DFT results

## molybdenum dioxide (MoO$_2$) (Pnma)
r2SCAN+U results
DOS at E$_F$: 0.064 per eV per atom

## Ga$_{12}$Pd$_6$Ba (R-3m)
r2SCAN meta-GGA results
DOS at E$_F$: 0.26 per eV per atom

## AuV$_6$Sb (Pm-3)
r2SCAN meta-GGA results
DOS at E$_F$: 0.43 per eV per atom

## NiCu$_5$S$_4$ (Pmmn)
r2SCAN meta-GGA results
DOS at E$_F$: 0.40 per eV per atom

## SnAlAu (P4/nmm)
r2SCAN meta-GGA results
DOS at E$_F$: 0.29 per eV per atom

## Na2Pt3In (R-3m)
r2SCAN meta-GGA results
DOS at E$_F$: 0.37 per eV per atom

## AlAg$_8$Ca$_3$ (R3m)
r2SCAN meta-GGA results
DOS at E$_F$: 0.40 per eV per atom

## Sc3RhO (I4/mcm)
r2SCAN meta-GGA results
DOS at E$_F$: 0.74 per eV per atom

## TiZr$_3$O (Pm-3m)
r2SCAN meta-GGA results
DOS at E$_F$: 0.80 per eV per atom

## Ag$_3$Te (I4/mmm)
r2SCAN meta-GGA results
DOS at E$_F$: 0.16 per eV per atom

## NpPaK$_2$Se$_4$ (P2/m)
r2SCAN+rVV10 results
DOS at E$_F$: 0.32 per eV per atom

## B19 CuNiTi$_2$ (Pmm2)
r2SCAN meta-GGA results
DOS at E$_F$: 0.54 per eV per atom

## La6BiAs2Te3 (C2/m)
r2SCAN+rVV10 results
DOS at E$_F$: 0.41 per eV per atom

## Sn$_5$Nb$_6$Er (R-3m)
r2SCAN meta-GGA results
DOS at E$_F$: 0.39 per eV per atom

## In$_3$Pd$_2$Sc (Pmc2$_1$)
r2SCAN meta-GGA results
DOS at E$_F$: 0.34 per eV per atom

## Fe5GeB2 (I4/mcm)
r2SCAN meta-GGA results
DOS at E$_F$: 0.47 per eV per atom

## LaPd2ZnAl (I-4m2)
r2SCAN meta-GGA results
DOS at E$_F$: 0.51 per eV per atom

## Ru2Rh (Cm)
r2SCAN meta-GGA results
DOS at E$_F$: 0.85 per eV per atom

## RhNiCeSi$_2$ (P4/nmm)
r2SCAN meta-GGA results
DOS at E$_F$: 0.52 per eV per atom

## CoNi9Rh2 (P4/mmm)
r2SCAN meta-GGA results
DOS at E$_F$: 1.01 per eV per atom

## AgBaAs (P-6m2)
r2SCAN+rVV10 results
DOS at E$_F$: 0.004 per eV per atom

## SrAg2Al2 (I4/mmm)
r2SCAN meta-GGA results
DOS at E$_F$: 0.48 per eV per atom

## ZrTiGa2 (Pmmm)
r2SCAN meta-GGA results
DOS at E$_F$: 0.58 per eV per atom

## RhCoMg$_4$La$_2$ (Amm2)
r2SCAN meta-GGA results
DOS at E$_F$: 0.59 per eV per atom